Calculated properties

formula; symmetry; method; states at Fermi level with spin-orbit coupling [per eV per atom]; cohesive energy with spin-orbit coupling [eV/atom]
TaCrB; Pnma, #62; r²SCAN; 0.36; 6.27